4-layer GaSe stack in AbbA BccB CaaC BccB stacking order, stacking order: bottom → top, anions: uppercase by HSE06 on r2SCAN+rVV10 geometries (remark: not checked against measurements) -> mean on-site electrostatic potential of layer 2 with respect to that of layer 1 (layers labeled from the bottom) -7.4 mV, mean on-site electrostatic potential of layer 3 with respect to that of layer 2 (layers labeled from the bottom) -15.8 mV, mean on-site electrostatic potential of layer 4 with respect to that of layer 3 (layers labeled from the bottom) 7.7 mV
5-layer stack of H-MoTe2 in AbA BcB AbA BcB CaC stacking, stacking order: bottom → top, anions: uppercase by HSE06 on r2SCAN+rVV10 geometries (remark: not checked against measurements) -> mean on-site electrostatic potential of layer 2 with respect to that of layer 1 (layers labeled from the bottom) -41.3 mV, mean on-site electrostatic potential of layer 3 with respect to that of layer 2 (layers labeled from the bottom) 49.2 mV, mean on-site electrostatic potential of layer 4 with respect to that of layer 3 (layers labeled from the bottom) -51.9 mV, mean on-site electrostatic potential of layer 5 with respect to that of layer 4 (layers labeled from the bottom) -59.7 mV
few-layer WSe$_{2}$ (N = 6) with AbA BcB CaC BcB CaC AbA stacking, stacking order: bottom → top, anions: uppercase by r2SCAN+rVV10 (remark: not checked against measurements) -> mean on-site electrostatic potential of layer 2 with respect to that of layer 1 (layers labeled from the bottom) -40.4 mV, interlayer electron transfer from layer 1 up to layer 2 1.35 ×10¹² cm⁻², mean on-site electrostatic potential of layer 3 with respect to that of layer 2 (layers labeled from the bottom) -47.5 mV, interlayer electron transfer from layer 2 up to layer 3 1.47 ×10¹² cm⁻², mean on-site electrostatic potential of layer 4 with respect to that of layer 3 (layers labeled from the bottom) 46.9 mV, interlayer electron transfer from layer 3 up to layer 4 -1.50 ×10¹² cm⁻²
6-layer MoS$_{2}$ in AbA CaC BcB CaC AbA BcB stacking, stacking order: bottom → top, anions: uppercase by r2SCAN+rVV10 (remark: not checked against measurements) -> mean on-site electrostatic potential of layer 2 with respect to that of layer 1 (layers labeled from the bottom) 62.3 mV, interlayer electron transfer from layer 1 up to layer 2 -1.78 ×10¹² cm⁻², mean on-site electrostatic potential of layer 3 with respect to that of layer 2 (layers labeled from the bottom) 55.7 mV, interlayer electron transfer from layer 2 up to layer 3 -1.79 ×10¹² cm⁻², mean on-site electrostatic potential of layer 4 with respect to that of layer 3 (layers labeled from the bottom) -55.5 mV, interlayer electron transfer from layer 3 up to layer 4 1.79 ×10¹² cm⁻²